{"compound": "Mn23C6", "space_group": "Fm-3m", "system": "dilute Al solute", "method": "r2SCAN meta-GGA", "remark": "it replaces Mn", "dissolution energy at saturation [eV]": -0.12, "ΔV [Å³ per solute atom]": 2.1}
{"compound": "AlN", "space_group": "P4_2/mnm", "system": "substitutional chromium impurity at the aluminum site, under the most favorable growth conditions for the defect", "method": "r2SCAN with HSE06 band edges", "defect formation energy at the valence band maximum (q = +3) [eV]": -1.46, "defect formation energy at the valence band maximum (q = +2) [eV]": -1.56, "defect formation energy at the valence band maximum (q = +1) [eV]": -1.02, "defect formation energy at the valence band maximum (q = 0) [eV]": 1.86, "defect formation energy at the valence band maximum (q = -1) [eV]": 5.84, "defect formation energy at the valence band maximum (q = -2) [eV]": 11.08}